Simulation summary

Formula, Space group, Functional, Result
ordered Zr0.5Ti0.5Rh, Cmcm, DFT-r2SCAN, average Bader volume of Zr 13.9 Å^3; average Bader volume of Ti 9.3 Å^3; average Bader volume of Rh 21.3 Å^3
La-Ir-Al compound La2Ir3Al9, Cmcm, DFT-r2SCAN, average Bader volume of La 20.9 Å^3; average Bader volume of Ir 37.5 Å^3; average Bader volume of Al 10.0 Å^3
zirconium nickel sulfide (Zr4Ni2S), C2/m, DFT-r2SCAN, average Bader volume of Zr 16.6 Å^3; average Bader volume of Ni 20.6 Å^3; average Bader volume of S 20.4 Å^3
Mg-Ag-In compound MgAg8In2, C2/m, DFT-r2SCAN, average Bader volume of Mg 6.2 Å^3; average Bader volume of Ag 19.5 Å^3; average Bader volume of In 19.0 Å^3
magnesium ruthenium aluminum boride (Mg2Ru5AlB2), P4/mbm, DFT-r2SCAN, average Bader volume of Mg 5.2 Å^3; average Bader volume of Ru 19.2 Å^3; average Bader volume of Al 5.7 Å^3; average Bader volume of B 7.8 Å^3
mercury bismuth antimonide (Hg3Bi4Sb2), P-1, r2SCAN+rVV10, average Bader volume of Hg 29.0 Å^3; average Bader volume of Bi 31.8 Å^3; average Bader volume of Sb 30.9 Å^3
manganese niobium sulfide (MnNb4S8), P63/mmc, DFT-r2SCAN, average Bader volume of Mn 10.9 Å^3; average Bader volume of Nb 13.0 Å^3; average Bader volume of S 22.6 Å^3
Li3NbSe4, Pmn21, r2SCAN+rVV10, average Bader volume of Li 3.9 Å^3; average Bader volume of Nb 15.9 Å^3; average Bader volume of Se 42.7 Å^3
barium zinc neptunium oxide (Ba3Zn2NpO9), P-3m1, DFT-r2SCAN, average Bader volume of Ba 22.1 Å^3; average Bader volume of Zn 8.6 Å^3; average Bader volume of Np 12.7 Å^3; average Bader volume of O 13.0 Å^3
Hf-Fe-Ga compound Hf6FeGa2, P-62m, DFT-r2SCAN, average Bader volume of Hf 17.6 Å^3; average Bader volume of Fe 20.3 Å^3; average Bader volume of Ga 23.3 Å^3
thallium cerium protactinium sulfide (Tl3Ce3PaS8), R-3m, r2SCAN+rVV10, average Bader volume of Tl 32.0 Å^3; average Bader volume of Ce 20.7 Å^3; average Bader volume of Pa 20.2 Å^3; average Bader volume of S 32.0 Å^3
potassium thallium chloride (K4TlCl5), Immm, r2SCAN+rVV10, average Bader volume of K 21.3 Å^3; average Bader volume of Tl 32.4 Å^3; average Bader volume of Cl 37.9 Å^3
Mo-Cr-Ni-Ir compound MoCrNiIr, Pmmm, DFT-r2SCAN, average Bader volume of Mo 13.3 Å^3; average Bader volume of Cr 9.8 Å^3; average Bader volume of Ni 11.4 Å^3; average Bader volume of Ir 17.9 Å^3
K2RuW3O12, R-3m, DFT-r2SCAN, average Bader volume of K 24.0 Å^3; average Bader volume of Ru 10.4 Å^3; average Bader volume of W 8.6 Å^3; average Bader volume of O 15.0 Å^3
ScTiPt2, Pmma, DFT-r2SCAN, average Bader volume of Sc 10.4 Å^3; average Bader volume of Ti 9.5 Å^3; average Bader volume of Pt 23.2 Å^3
magnesium dodecaboride, Fm-3m, DFT-r2SCAN, average Bader volume of Mg 5.4 Å^3; average Bader volume of B 8.1 Å^3
Na2Tl7, P-31m, DFT-r2SCAN, average Bader volume of Na 11.1 Å^3; average Bader volume of Tl 33.7 Å^3
Ca2AlNbO6, P21/c, DFT-r2SCAN, average Bader volume of Ca 11.2 Å^3; average Bader volume of Al 3.2 Å^3; average Bader volume of Nb 8.6 Å^3; average Bader volume of O 12.7 Å^3
Hf-Fe-Zn compound HfFe3Zn9, C2/m, DFT-r2SCAN, average Bader volume of Hf 15.9 Å^3; average Bader volume of Fe 13.0 Å^3; average Bader volume of Zn 14.3 Å^3
dysprosium cobalt silicide (Dy2Co3Si5), Ibam, DFT-r2SCAN, average Bader volume of Dy 14.9 Å^3; average Bader volume of Co 14.0 Å^3; average Bader volume of Si 14.8 Å^3
strontium neptunium molybdenum oxide (Sr2NpMoO6), P21/c, r2SCAN+U, average Bader volume of Sr 16.5 Å^3; average Bader volume of Np 14.8 Å^3; average Bader volume of Mo 12.2 Å^3; average Bader volume of O 13.8 Å^3
cesium thallium indium bromide (Cs2Tl3InBr6), C2/m, r2SCAN+rVV10, average Bader volume of Cs 39.1 Å^3; average Bader volume of Tl 34.0 Å^3; average Bader volume of In 33.9 Å^3; average Bader volume of Br 42.1 Å^3
Zr-Pd-Zn compound Zr2Pd3Zn, P4mm, DFT-r2SCAN, average Bader volume of Zr 13.5 Å^3; average Bader volume of Pd 20.1 Å^3; average Bader volume of Zn 15.6 Å^3
Y3Si4, Cmcm, DFT-r2SCAN, average Bader volume of Y 16.0 Å^3; average Bader volume of Si 24.0 Å^3